First-principles data

Task: estimate the vdW-DF-cx result for CuAl2-type AgIn<sub>2</sub> (at 1 gigapascals).
Answer: DOS near E<sub>F</sub> (about ±0.2 eV) 0.391 states/eV per atom

Task: estimate the r2SCAN meta-GGA result for LiIrBi<sub>2</sub>O<sub>6</sub> (lithium iridium bismuth oxide) (R3) (ε<sub>biax</sub> = -3.6% in the (11-20) plane).
Answer: DOS near E<sub>F</sub> (about ±0.2 eV) 0.449 states/eV per atom, strain energy 13.77 meV per atom and ⟨σ<sub>∥</sub>⟩ (tension positive) -5.059 GPa

Q: What does OFR2 give for IrZn2Ge (P63/mmc)?
A: The DOS near E<sub>F</sub> (about ±0.2 eV) is 0.194 states/eV per atom.

Q: What does DFT (PBEsol) give for SnGe (tin germanide) (C2/m)?
A: The DOS near E<sub>F</sub> (about ±0.2 eV) is 0.040 states/eV per atom.

Task: estimate the SOGGA11 result for intermetallic Ti<sub>3</sub>VIn<sub>2</sub> (P4/mmm) (at 10 gigapascals).
Answer: DOS near E<sub>F</sub> (about ±0.2 eV) 0.763 states/eV per atom

Task: estimate the HSE03 result for Sr3ZnN (Pm-3m).
Answer: DOS near E<sub>F</sub> (about ±0.2 eV) 0.628 states/eV per atom

Q: What does HSE06 hybrid DFT give for TaTi<sub>2</sub>C (tantalum titanium carbide) (P6<sub>3</sub>/mmc) (using the TaMo<sub>2</sub>C cell parameters)?
A: The DOS near E<sub>F</sub> (about ±0.2 eV) is 0.609 states/eV per atom.

Q: What does DFT (PBEsol) give for SiSn (P3m1) (ε<sub>biax</sub> = +1.2% in the (10-10) plane)?
A: The DOS near E<sub>F</sub> (about ±0.2 eV) is 0.196 states/eV per atom, the direction-averaged ω<sub>p</sub> is 2.297 eV, the ⟨ρλ⟩ (orientational average) is 50.47 10⁻¹⁶ Ω m², the strain energy is 2.175 meV per atom and the ⟨σ<sub>∥</sub>⟩ (tension positive) is 1.187 GPa.

Task: estimate the rMS-RPBEl result for Ni<sub>2</sub>B (nickel boride) (P6<sub>3</sub>/mmc) (using the Pt<sub>2</sub>B cell parameters).
Answer: DOS near E<sub>F</sub> (about ±0.2 eV) 0.735 states/eV per atom

Q: What does WC+SOC give for intermetallic Sc<sub>2</sub>CuAl<sub>3</sub> (R-3m)?
A: The DOS near E<sub>F</sub> (about ±0.2 eV) is 0.793 states/eV per atom.

Task: estimate the DFT (PBEsol) result for TaNi<sub>2</sub>Si<sub>2</sub> (tantalum nickel silicide) (I4/mmm) (using the HfNi<sub>2</sub>Si<sub>2</sub> cell parameters).
Answer: DOS near E<sub>F</sub> (about ±0.2 eV) 0.463 states/eV per atom

Q: What does DFT (PBEsol) give for MoP<sub>2</sub> (molybdenum phosphide) (C2/m) (using the NbP<sub>2</sub> cell parameters)?
A: The DOS near E<sub>F</sub> (about ±0.2 eV) is 0.342 states/eV per atom.

Task: estimate the SCAN result for intermetallic TiGaAl (P-6m2) (using the ScGaAl cell parameters).
Answer: DOS near E<sub>F</sub> (about ±0.2 eV) 0.659 states/eV per atom and average band velocity magnitude at E<sub>F</sub> 3.765 10⁵ m/s

Task: estimate the HSE06 hybrid DFT result for intermetallic Ti<sub>2</sub>Cr (Cmcm) (ε<sub>biax</sub> = -0.5% in the (001) plane).
Answer: DOS near E<sub>F</sub> (about ±0.2 eV) 0.850 states/eV per atom, strain energy 0.598 meV per atom and ⟨σ<sub>∥</sub>⟩ (tension positive) -1.307 GPa

Q: What does DFT-LDA give for intermetallic CuZn<sub>2</sub>Al (Pmmn)?
A: The DOS near E<sub>F</sub> (about ±0.2 eV) is 0.208 states/eV per atom.

Q: What does LDA (VWN) give for ReVS3Se (P3m1)?
A: The DOS near E<sub>F</sub> (about ±0.2 eV) is 0.887 states/eV per atom.

Task: estimate the HSE06 hybrid DFT result for Pb<sub>4</sub>SiGe<sub>3</sub> (R3m).
Answer: DOS near E<sub>F</sub> (about ±0.2 eV) 0.299 states/eV per atom

Q: What does r²SCAN+SOC give for W (Cccm)?
A: The DOS near E<sub>F</sub> (about ±0.2 eV) is 0.804 states/eV per atom.

Q: What does DFT (PBEsol) give for intermetallic La<sub>3</sub>RhAl<sub>3</sub>Sn<sub>2</sub> (P-62m)?
A: The DOS near E<sub>F</sub> (about ±0.2 eV) is 0.392 states/eV per atom, the polycrystalline shear modulus in the Voigt-Reuss-Hill approximation is 45.45 GPa, the polycrystalline Young's modulus (Hill) is 113.4 GPa, the C11 is 111.6 GPa, the C12 is 44.17 GPa and the C13 is 57.20 GPa.

Task: estimate the DFT (PBEsol) result for CoCuSn2 (P-3m1).
Answer: DOS near E<sub>F</sub> (about ±0.2 eV) 0.632 states/eV per atom, average band velocity magnitude at E<sub>F</sub> 5.469 10⁵ m/s, polycrystalline shear modulus in the Voigt-Reuss-Hill approximation 47.61 GPa, polycrystalline Young's modulus (Hill) 125.5 GPa, C11 161.4 GPa and C12 97.68 GPa

Task: estimate the HSE06 hybrid DFT result for intermetallic AgAl<sub>7</sub> (Pmmm).
Answer: DOS near E<sub>F</sub> (about ±0.2 eV) 0.336 states/eV per atom

Q: What does LAK give for NbMoCN (P-6m2)?
A: The DOS near E<sub>F</sub> (about ±0.2 eV) is 0.340 states/eV per atom.

Task: estimate the r2SCAN meta-GGA result for intermetallic Sr<sub>2</sub>PtZn (R3m).
Answer: DOS near E<sub>F</sub> (about ±0.2 eV) 0.548 states/eV per atom and average band velocity magnitude at E<sub>F</sub> 5.264 10⁵ m/s

Q: What does optB88-vdW give for intermetallic WMo<sub>2</sub>Pt (Ama2) (using the TiMo<sub>2</sub>Pt cell parameters)?
A: The DOS near E<sub>F</sub> (about ±0.2 eV) is 0.912 states/eV per atom.